First-principles data

Al1 Fe2 Mo1 (Fm-3m, #225) was studied in DFT-PBEsol (remark: not the ground state), where its ΔHf equals -0.21 eV/atom. Within r2SCAN+rVV10+SOC, an ultrathin sheet of S3 Se3 Ti1 Zr2 (Cm, #8) (1L) (remark: doubtful: it includes the strain energy of another functional's geometry) is found to have a ΔHf of -1.54 eV/atom. Li1 O3 Ru1 (P21/m, #11) was studied in mBEEF (remark: doubtful: it includes the strain energy of another functional's geometry), where its ΔHf equals -1.44 eV/atom. Ag1 Al2 Li3 Se8 Sr2 (P2, #3) was studied in SevenNet-0 (machine-learned potential) (remark: doubtful), where its ΔHf equals -1.14 eV/atom. Sb1 Se2 Sn1 Y4 (P2/m, #10) was studied in PET-OMat-S (machine-learned potential), where its ΔHf equals -1.38 eV/atom. Co4 Hf2 Si4 Zr1 (Immm, #71) was studied in OFR2 (remark: doubtful: it includes the strain energy of another functional's geometry), where its ΔHf equals -0.82 eV/atom. Within DFT-HSE06, CaAuAs (P63mc) (remark: doubtful: it includes the strain energy of another functional's geometry) is found to have a ΔHf of -0.94 eV/atom. CdGeO3 (C2/c) was studied in DFT (LDA) (remark: doubtful: it includes the strain energy of another functional's geometry), where its ΔHf equals -1.67 eV/atom. Within PET-OMat-S (machine-learned potential), gersdorffite-Pca21 (NiAsS) is found to have a ΔHf of -0.34 eV/atom. Ba4MnCuSi6 (Fmm2) was studied in DFT-HSE06 (remark: not the ground state), where its ΔHf equals -0.41 eV/atom. Within DFT-HSE06, Co1 Hf1 Ta3 Zr1 (I4/mmm, #139) (remark: doubtful: it includes the strain energy of another functional's geometry) is found to have a ΔHf of 0.17 eV/atom. ordered Ga0.4Al0.6N (C2/m, #12) was studied in DFT-HSE06, where its ΔHf equals -0.82 eV/atom. Within DFT-HSE06, Ba1 Cu1 O4 (P-1, #2) is found to have a ΔHf of -1.07 eV/atom. Within OFR2, Hf3 Pd4 Si4 (Immm, #71) is found to have a ΔHf of -0.83 eV/atom. Within MACE-MPA-0 (machine-learned potential), ZrGa2Al (I-4m2) is found to have a ΔHf of -0.49 eV/atom. Ag2 Al1 Ti1 (P4/mmm, #123) was studied in DFT-r2SCAN, where its ΔHf equals -0.03 eV/atom. Within r2SCAN+SOC, K2 Li2 S4 Th1 (C2/m, #12) (remark: doubtful: it includes the strain energy of another functional's geometry) is found to have a ΔHf of -1.83 eV/atom. Sn2SiGeS4Se4 (P1) was studied in MACE-MPA-0+D3(BJ) (machine-learned potential), where its ΔHf equals -0.41 eV/atom. Co4 Fe1 Ni3 (R3m, #160) was studied in GAM (remark: doubtful: it includes the strain energy of another functional's geometry), where its ΔHf equals 0.04 eV/atom. Within PET-MAD-S 1.6 (machine-learned potential), Hf1 In2 N4 Zr1 (Imma, #74) is found to have a ΔHf of -0.89 eV/atom. Hf1 In2 Se3 (P21/m, #11) was studied in rev-vdW-DF2, where its ΔHf equals -0.84 eV/atom. Within OFR2, HfTi2Fe3Ir2RhGa3 (Cm) (remark: doubtful: it includes the strain energy of another functional's geometry) is found to have a ΔHf of -0.64 eV/atom. CaAg2ZnF8 (C2/m) was studied in DFT-PBEsol, where its ΔHf equals -2.05 eV/atom. Within DFT-HSE06, Mg2Zn8Se2Te3S5 (Pm) (remark: doubtful: it includes the strain energy of another functional's geometry) is found to have a ΔHf of -0.90 eV/atom. Hf1 Rh5 Y4 (P4/mmm, #123) was studied in DFT-HSE06 (remark: doubtful: it includes the strain energy of another functional's geometry), where its ΔHf equals -1.04 eV/atom. Within vdW-DF2, Ga2S3 (I41md) is found to have a ΔHf of -0.74 eV/atom. Experimentally, Ga2S3 (Cc) has a formation enthalpy of -122.8 kcal/mol, or -1.065 eV/atom (298 K). Ni1 Pt3 (Pmmm, #47) was studied in DFT-r2SCAN, where its ΔHf equals -0.05 eV/atom. ZrTiNi4Si12 (C2/m) was studied in DFT-HSE06 (remark: doubtful: it includes the strain energy of another functional's geometry), where its ΔHf equals -0.27 eV/atom. BaScAs (P4/nmm) was studied in DFT-r2SCAN, where its ΔHf equals -1.11 eV/atom. Within DFT-PBEsol, Hf3SiC (Cmcm) is found to have a ΔHf of -0.86 eV/atom. Within BEEF-vdW, Cl1 I2 Sc1 (C2/m, #12) (remark: doubtful: it includes the strain energy of another functional's geometry) is found to have a ΔHf of -1.73 eV/atom. Within MACE-MPA-0 (machine-learned potential), InGa3N3As (Cm) is found to have a ΔHf of -0.08 eV/atom.